DFT results

Crystal	Symmetry	Case	Method	Remark	Result	experimental value
InGa3O6	Cm	+2.4% biaxial strain in the (100) plane	PBE	doubtful	hole effective mass (harmonic mean over directions) 0.605 m_0	-
monoclinic Ge2N8Si3Sn	C2	-	PBE+D3(BJ)	doubtful	hole effective mass (harmonic mean over directions) 1.361 m_0	-
monoclinic HfO8Ti3	Pm	-	PBE	doubtful	hole effective mass (harmonic mean over directions) 5.033 m_0	-
rhombohedral B2LaO6Sc	R-3	-	r2SCAN	-	hole effective mass (harmonic mean over directions) 1.882 m_0	-
Sc2Cd3SnO8	Cm	+1% uniaxial strain along [001]	PBEsol	-	hole effective mass (harmonic mean over directions) 3.759 m_0; E_strained − E_unstrained 0.348 meV atom⁻¹; stress along the uniaxial loading direction (positive for tension) 0.915 GPa	-
orthorhombic Br3Cl3Cs2Tl2	Fmm2	uniaxial strain ∥ [010]: +1.6%, transverse dimensions constant	r2SCAN	doubtful	hole effective mass (harmonic mean over directions) 0.573 m_0	-
CaMn2O4	C2/c	-	revTPSS	-	hole effective mass (harmonic mean over directions) 1.951 m_0; maximum spin magnetic moment on a single atom 3.561 μB	CaMn2O4 (orthorhombic, Pbcm): ordered moment = 3.6 μB (for Mn, 4.2 K)
hexagonal K6Te4Zn	P63mc	-	GLLB-SC	-	hole effective mass (harmonic mean over directions) 1.132 m_0	-